First-principles data

We ran r²SCAN on strontium cobalt phosphide (SrCoP) (I4<sub>1</sub>md) and found that its ρ<sub>calc</sub> is 4.76 g/cc, its E<sub>hull</sub> (compound itself excluded from the hull) is 197 meV per atom, its E<sub>coh</sub> per atom is 3.98 eV per atom and its DOS at E<sub>F</sub> is 0.06 per eV per atom.
We ran r²SCAN on manganese aluminum nitride (MnAl<sub>3</sub>N<sub>4</sub>) (Cm) and found that its ρ<sub>calc</sub> is 3.70 g/cc, its E<sub>coh</sub> per atom is 5.40 eV per atom and its DOS at E<sub>F</sub> is 0.172 per eV per atom.